DFT results

scandium vanadium telluride Sc2VTe4 (space group Cm)
functional: r²SCAN+rVV10
crystal density: 5.63 g/cm^3
energy above the convex hull of competing phases: 11 meV per atom
cohesion energy: 4.54 eV/atom

Re(NH3)2O(OH)2·2H2O (space group C2)
functional: r²SCAN+rVV10
shear modulus of elasticity: 23 GPa
Young's modulus (Y): 59 GPa

tungsten ruthenium carbide W2RuC (space group P63/mmc)
functional: r²SCAN
magnetic moment per atom: 0.00 μ_B/atom

manganese phosphide Mn3P2 (space group P42/mcm)
functional: r²SCAN+rVV10
magnetic moment per atom: 0.00 μ_B/atom

thallium lanthanum oxide TlLaO3 (space group P63/mmc)
functional: HSE06
V/N: 16.4 A^3/atom

gold tantalum selenide AuTaSe (space group Cc)
functional: r²SCAN+rVV10
ΔHf: -0.46 eV/atom

hafnium molybdenum telluride Hf8Mo8Te35 (space group P-3), spin-paired calculation
functional: r²SCAN+rVV10
crystal density: 7.37 g/cm^3
cohesion energy: 4.29 eV/atom

chalcopyrite MgSnAs2
functional: r²SCAN+rVV10
crystal density: 4.45 g/cm^3
energy above the convex hull of competing phases: -23 meV per atom
cohesion energy: 3.24 eV/atom

intermetallic FeNi2Bi (space group I4/mmm)
functional: r²SCAN+rVV10
crystal density: 9.83 g/cm^3
energy above the convex hull of competing phases: 183 meV per atom
cohesion energy: 4.23 eV/atom
total DOS at the Fermi energy: 0.42 per eV per atom

platinum tungsten chloride PtWCl6 (space group P2/m)
functional: r²SCAN+rVV10
ΔHf: -0.82 eV/atom

MgC (space group P4/mmm)
functional: r²SCAN+rVV10
magnetic moment per atom: 0.00 μ_B/atom

GaAlBN3 (space group P21)
functional: r²SCAN
crystal density: 4.18 g/cm^3
energy above the convex hull of competing phases: 108 meV per atom